DFT results

compound & system & theory & remark & result \\
\hline
O vacancy in the interfacial region between Al$_{2}$O$_{3}$ and the As-terminated In$_{0.5}$Ga$_{0.5}$As(001) substrate & 1.3 Å into the amorphous Al2O3 from interface 2, the lower As-terminated (001) face of In0.5Ga0.5As against Al2O3, at a site bonded to 3 Al & HSE06 & one site in one model; one charge is only metastable; includes a wider rearrangement of the stack; not converged with the cell's size; a lower structure may be missing; this method missed its lab check; includes rebonding & vertical level above valence band of In0.5Ga0.5As (charge +1 to +2) -0.10 eV; relaxation energy after the vertical transition (charge +1 to +2) 1.24 eV; mass-weighted displacement ΔQ between the charge states (+2/+1) 16.8 amu^½ Å \\
As vacancy in the interfacial region of pseudomorphic In$_{0.5}$Al$_{0.5}$As on In$_{0.5}$Ga$_{0.5}$As(001) & 9.5 Å into the In0.5Ga0.5As from interface 2, at a site bonded to 2 Ga + 2 In & HSE06 & one site in one model; one charge is only metastable; not converged with the cell's size; this method missed its lab check; includes rebonding & vertical level above valence band of In0.5Ga0.5As (charge 0 to -1) 1.09 eV; relaxation energy after the vertical transition (charge 0 to -1) 0.41 eV; vertical level above valence band of In0.5Ga0.5As (charge -1 to 0) 0.39 eV; relaxation energy after the vertical transition (charge -1 to 0) 0.30 eV; mass-weighted displacement ΔQ between the charge states (0/-1) 8.0 amu^½ Å \\
As on Ga's site near the interface of pseudomorphic In0.5Ga0.5As on InP(001) & 5.2 Å into the In0.5Ga0.5As from interface 1, at a site bonded to 4 As & HSE06 & one site in one model; this method missed its lab check & vertical level above valence band of In0.5Ga0.5As (charge +2 to +1) 0.37 eV; relaxation energy after the vertical transition (charge +2 to +1) 0.18 eV; vertical level above valence band of In0.5Ga0.5As (charge +1 to +2) 0.03 eV; relaxation energy after the vertical transition (charge +1 to +2) 0.17 eV; mass-weighted displacement ΔQ between the charge states (+2/+1) 2.2 amu^½ Å \\